Calculations on a (100) slab of SrAu2Al2 (roughly 9 angstroms thick, using the ordered phase's crystallographic axes) with GAM yield an E_vac − EF of 3.6 eV. Calculations on Ba2PoMnO6(110) surface (space group No. 225) (film thickness 8.7 Å) with r2SCAN+rVV10 (remark: not the ground state) yield an E_vac − EF of 4.3 eV. With r2SCAN+rVV10, we obtain for the (100) surface of AuAsTe (space group C2/m) (11.8 Å film) an E_vac − EF of 4.8 eV. Calculations on the (100) surface of Hf8C2N3 (space group C2/m) (10.5 Å film) with r2SCAN+SOC yield an E_vac − EF of 4.9 eV. With rMS-RPBEl, we obtain for a (110) slab of ScAuZnAl (thickness ≈ 9 Å, Cd substituted for the outermost Zn) an E_vac − EF of 4.0 eV. With vdW-DF-C09, we obtain for LaHfNbN3(100) surface (space group No. 11) (film thickness 11.1 Å) an E_vac − EF of 2.7 eV. With mBEEF, we obtain for a (100) slab of TaGeSb (slab thickness of about 7 Å, indexed in the ordered cell, Ta atoms nearest the surface replaced with Nb) an E_vac − EF of 4.4 eV. With HSE06, we obtain for a (110) slab of Ag3Al7 (approx. thickness: 12 Å, orientation: {551} (parent cubic basis)) an E_vac − EF of 4.0 eV. With LDA, we obtain for V3B4(010) surface (space group No. 71) (film thickness 4.5 Å) an E_vac − EF of 4.9 eV. With r2SCAN, we obtain for ZrCoGe(100) surface (space group No. 129) (film thickness 5.7 Å) an E_vac − EF of 3.7 eV. With PBEsol, we obtain for Hf5In(10-10) surface (space group No. 189) (film thickness 18.8 Å) an E_vac − EF of 3.3 eV. With HSE06, we obtain for BaMg2Au(11-20) surface (space group No. 160) (film thickness 4.8 Å) an E_vac − EF of 2.5 eV. With HSE03, we obtain for Mg5Bi(10-10) surface (space group No. 155) (film thickness 6.4 Å) (remark: doubtful) an E_vac − EF of 3.4 eV. With r2SCAN, we obtain for a (100) slab of PdAu (t_film ≈ 9 Å, surface ∥ parent {0001}_hex, Cu replacing the outermost Au) an E_vac − EF of 4.9 eV. Calculations on Nb8Ru(101) surface (space group No. 139) (film thickness 12.3 Å) with PBEsol yield an E_vac − EF of 3.7 eV. Calculations on Sr2Zn3(110) surface (space group No. 64) (film thickness 9.9 Å) with r2SCAN-L yield an E_vac − EF of 2.6 eV.